With r²SCAN+rVV10, we obtain for a gain peak (mostly the N-C stretch of CH3 bonded to N) in the infrared difference spectrum (after less before, reacting groups only, field normal to the surface, 20 cm-1 line width) of the step Hf(NEtMe)4 → Hf(NEtMe)3* + NEtMe* on bare α-quartz SiO2(0001), closed by siloxane bridges (simulation cell of 1.4 nm²) (remark: such values missed their lab check in r2SCAN+rVV10; the product may have lower forms) a harmonic wavenumber of 993 cm-1. With PBEsol, we obtain for the band of the N-H stretch of hydrogen-bonded NH bonded to two Si (one mode per cell) at the reacting site after the step N-H* + SiH3(NiPr2) → N-SiH3* + HNiPr2 on β-Si₃N₄(0001) (NH₂: 6.0 nm⁻², NH: 6.0 nm⁻²) (simulation cell of 1.5 nm²) (remark: such values missed their lab check in r2SCAN+rVV10; the product may have lower forms) a harmonic wavenumber of 3195 cm-1. Calculations on the band of the bend of SiH bonded to Ge and two Si (2 modes per cell) at the reacting site before the step Cl* + H* → HCl(g) (at two bonded surface atoms (Si-Cl and Ge-H)) on otherwise hydrogen-terminated Si(110) surface (simulation cell of 1.3 nm²) with r²SCAN+rVV10 yield a harmonic wavenumber (intensity-weighted mean) of 628 cm-1 and a harmonic wavenumber with D in place of H of 473 cm-1. With r2SCAN, we obtain for Ta on Hf's site next to interstitial N in monoclinic HfO2 (P21/c) (charge 0, at a 3-fold site of O, C1 symmetry, local vibrational mode: the only one, mainly a stretch of O-N) (remark: its lab check passed, but had no case like this) a harmonic wavenumber of 921 cm-1, a harmonic wavenumber (¹⁵N in place of ¹⁴N at the defect's N) of 904 cm-1 and a harmonic wavenumber (¹⁸O in place of ¹⁶O at an O 1.49 Å from the defect's N) of 903 cm-1. Calculations on the (Hᵢ + Zr(Al)) complex in corundum (aluminum(III) oxide) (charge -1, C3 symmetry, local vibrational mode: the 2nd highest of 2, 2-fold degenerate) with HSE06 at r²SCAN's lattice yield a harmonic wavenumber of 1194 cm-1. With PBEsol at r²SCAN's lattice, we obtain for the (Nᵢ + Al(Ga)) complex in wurtzite gallium mononitride (charge -1, C1 symmetry, local vibrational mode: the 3rd highest of 8, mostly of atoms other than the defect's N and Al) (remark: may lie within the host's longitudinal optical band) a harmonic wavenumber of 737 cm-1. With PBEsol at r²SCAN's lattice, we obtain for interstitial Si in 4H-SiC (P63mc) (4H polytype, charge 0, Cs symmetry, local vibrational mode: the 3rd highest of 4 found about its light atoms, mostly of atoms other than the defect's Si, in a phonon gap) (remark: its lab check passed, but had no case like this; further local modes may be missing) a harmonic wavenumber of 677 cm-1.